Simulation summary

ordered Mg$_{0.5}$Cd$_{0.5}$I$_{2}$ (C2/m, no. 12) by PBE+D3(BJ) → computed band gap 2.24 eV
TiTaAlC (P-3m1, no. 164), Nb on the Ti site, 25% Nb doping by LAK → density of states within about 0.4 eV of the Fermi level 0.292 states/eV per atom
(0 0 1) SnC surface (Pnnm, no. 58), t$_{film}$ = 5.3 Å by PW91 (remark: doubtful: it includes the strain energy of another functional's geometry) → surface energy 0.52 J/m2
PtNi$_{2}$ (P-3m1, no. 164), Ag on the Ni site, 25% Ag doping, in-plane biaxial strain of -3%, (0001) orientation (pseudocubic {111}) by LDA → density of states within about 0.4 eV of the Fermi level 1.215 states/eV per atom, spin polarisation near the Fermi level -51.73 %, net spin moment of the cell 2.209 μB, largest spin moment on one atom 0.705 μB
Al$_{8}$As$_{7}$Bi (Pmm2, no. 25), Si on the Al site (site 4 of 6), 1 out of 16 by PBEsol → lattice constant a 4.067 Å, lattice constant b 8.200 Å, lattice constant c 11.43 Å, mean distance from the doped site to its 4 nearest neighbours 2.454 Å, change in volume per atom -0.352 %
rock-salt PbSe (Fm-3m, no. 225), neutral antisite Pb on the Se sublattice, supercell of 32 atoms, under lead-rich conditions by PBEsol (remark: doubtful: it includes the strain energy of another functional's geometry) → defect formation energy 1.45 eV
γ-In2S3 (P-3m1), sheet, 3 layers by r2SCAN+D3(BJ) → ionization energy 7.01 eV
TiCoNi2Al2 (P3m1), (11-20) surface, 6.2 Å film by vdW-DF2 → work function 4.35 eV
(1 1 0) ordered Ta$_{0.5}$Nb$_{0.5}$Tc surface (Fm-3m, no. 225), t$_{film}$ = 9.0 Å by r2SCAN (remark: doubtful: it includes the strain energy of another functional's geometry) → surface energy 3.04 J/m2
ordered In$_{0.6}$Al$_{0.4}$As (Cm, no. 8), Mg on the In site (site 2 of 2), 1 out of 9 by r2SCAN → lattice constant a 7.214 Å, lattice constant b 21.04 Å, lattice constant c 4.164 Å, mean distance from the doped site to its 4 nearest neighbours 2.574 Å, change in volume per atom -0.531 %
MgSc4CdAl2 (R-3m), neutral Sc-on-Al antisite, 32-atom cell by LDA → density of states within about 0.4 eV of the Fermi level 0.922 states/eV per atom
(0 1 0) SnHfS$_{3}$ surface (Pnma, no. 62), t$_{film}$ = 3.7 Å by HSE06@PBE → computed smallest direct gap 3.010 eV
ordered Ge$_{0.5}$Si$_{0.5}$O$_{2}$ (C222$_{1}$, no. 20) by PBE (remark: doubtful) → mean distance to the nearest neighbour 1.667 Å, mean distance from Ge to its 4 nearest neighbours 1.769 Å
PdPt3GeSi3 (Pm) by PET-MAD-S 1.6 (machine-learned potential) → shear modulus (Hill average) 56.63 GPa, Young's modulus (Hill average) 151.7 GPa, highest zone-centre vibration of the computed cell 378.8 cm⁻¹, energy of mixing from Pt4GeSi3 and Pd4GeSi3 in the Pm structure -17.05 meV/atom, Poisson's ratio (Hill average) 0.339, longitudinal speed of sound in a polycrystal 4.507 km/s
L10 PdPt (P4/mmm), (101) surface, 11.4 Å film by WC → density of states within about 0.2 eV of the Fermi level 2.055 states/eV per atom
(0 1 0) BeCd$_{4}$Se$_{2}$Te$_{3}$ surface (Cm, no. 8), t$_{film}$ = 4.3 Å by PBEsol → surface energy 0.26 J/m2